First-principles data

At the DFT (PBEsol) level, ordered Sc0.25Ga0.5Al0.25N [Pm] (at a pressure of 6 GPa) shows an electron effective mass of 0.29 m0. At the hybrid DFT (HSE06) level, Ca3GeO5 [P-43m] shows an electron effective mass of 0.42 m0. According to r2SCAN+rVV10, Se2S [P1] (biaxially strained by -3.6% in the (001) plane) has an electron effective mass of 0.32 m0. According to DFT (LDA), Rb2ZnSnTe4 [I-42m] (under uniaxial strain of -1% in the [001] direction) has an electron effective mass of 0.32 m0. At the DFT (r2SCAN) level, Cs2InBiI6 [R-3] shows an electron effective mass of 0.17 m0. According to DFT (r2SCAN), tetragonal LaVO4 [I41/amd] (+2% uniaxial strain along [100], other dimensions held) has an electron effective mass of 1.26 m0. According to HISS, C13H10N4O5 [C2] (remark: doubtful: the k-points may have missed a band edge, or a crossing of bands) has an electron effective mass of 3.45 m0. According to OFR2, ordered ZnSn0.5Si0.5O3 [R3] has an electron effective mass of 0.24 m0. According to r2SCAN+D3(BJ), ordered BiYTe1.5S1.5 [Pm] has an electron effective mass of 0.42 m0. According to DFT (r2SCAN), ordered MgIn1.5Ga0.5O4 [R-3m] has an electron effective mass of 0.28 m0. At the DFT (PBEsol) level, Ba2SiTeSe3 [P2_1/m] shows an electron effective mass of 0.50 m0. According to DFT (PBEsol), LiSc2BiO6 [R3] has an electron effective mass of 0.72 m0. At the r2SCAN-L level, KNbO3 [Amm2] (under +1.5% shear between [001] and [100]) (remark: doubtful: the cells may differ in a second way, such as a distortion that only some of them made, so their differences needn't come from the stated change) shows an electron effective mass of 0.58 m0. At the DFT (PBEsol) level, cubic perovskite KTaO3 shows an electron effective mass of 0.38 m0. In the lab, KTaO3 (Pm-3m) shows an electron mass of 0.8 m_e (perovskite, density-of-states, Seebeck coefficient). At the SCAN level, ordered Cs0.5Na0.5MgSb0.75As0.25 [I4mm] shows an electron effective mass of 0.18 m0. According to DFT (r2SCAN), R-Nb2O5 [C2/m] (-1% biaxial strain in the (010) plane) has an electron effective mass of 0.62 m0. In the lab, unstrained Nb2O5 (phase not stated) shows an electron mass of 3 m_e (density-of-states). At the DFT (PBEsol) level, Sr6N2BiAs [Fm-3m] (cell parameters taken from Sr6N2BiSb) shows an electron effective mass of 0.21 m0. At the DFT (PBEsol) level, Rb5CuAs2 [R-3m] shows an electron effective mass of 0.19 m0. At the hybrid DFT (HSE06) level, Zn2CdHgSe4 [I-42m] shows an electron effective mass of 0.10 m0. According to DFT (r2SCAN), arsenopyrite-type IrN2 (uniaxially strained by +1% along [010], zero transverse strain) has an electron effective mass of 1.50 m0. According to DFT (r2SCAN), Cu2CdSiSe2Te2 [Fmm2] has an electron effective mass of 0.10 m0. According to r2SCAN+D4, ordered GaSe0.5S0.5 [R3m] (biaxially strained by +1% in the (0001) plane) has an electron effective mass of 0.19 m0. At the DFT (PBEsol) level, Mg2HgC3N6 [C2/m] (remark: doubtful) shows an electron effective mass of 1.08 m0. According to DFT (r2SCAN), Sr2LaTaO6 [C2/m] has an electron effective mass of 0.80 m0.